DFT results

DFT-r2SCAN gives monoclinic AgGeSbSe3 (No. 14) a modulus of rigidity (G) of 10 GPa and a Young's modulus E of 25 GPa.
Boltzmann equation in PET-OMat, on a structure that the potential relaxed and DFT didn't predicts that triclinic Pb3BiNiNb3O13 (No. 1) (temperature: 300) has a mean relative phonon linewidth at 300 K (BTE, machine-learning potential) of 6.80 %, a coherence (tunnelling) conductivity normalised to total κL at 300 K (BTE, MLIP force constants) of 62.00 %, a proportion of heat-carrying phonon scattering due to 4-phonon interactions at 300 K (Peierls-Boltzmann equation, machine-learning force field) of 14.0 % and a phonon MFP at 50% of cumulative κL at 300 K from the Boltzmann transport equation with an MLIP of 1.0 nm.
DFT-r2SCAN gives rhombohedral Ti2AlC (No. 166) a mass per unit volume of 4.02 g/cm3, an E_hull (compound itself excluded from the hull) of 47 meV per atom, a cohesive energy (E_coh) of 5.89 eV atom⁻¹ and a density of states at the Fermi energy of 0.31 per eV per atom. When Ti2AlC (P63/mmc) is measured, the density is 4.11 g/cm³ (theoretical density from lattice parameters).
r²SCAN+rVV10 predicts that trigonal Al7Sn2GeSiSb7 (No. 156) has a r2SCAN phonon thermal conductivity in the a direction at 300 K from Boltzmann transport theory of 36.43 W/m·K, a BTE-calculated b-direction phonon thermal conductivity κph at 300 K in r2SCAN of 36.43 W/m·K, a c-axis lattice thermal conductivity at 300 K from the Boltzmann transport equation with r2SCAN of 22.02 W/m·K, a MFP below which phonons contribute 50% of κ_lat at 300 K (r²SCAN, BTE) of 523.8 nm, an average lattice thermal conductivity κL at 300 K without isotope scattering (Boltzmann transport equation, r2SCAN) of 33.06 W/m·K and a 4ph scattering rate Γ_4ph normalised by the total rate for heat-carrying modes at 300 K (BTE with r2SCAN force constants) of 13.2 %.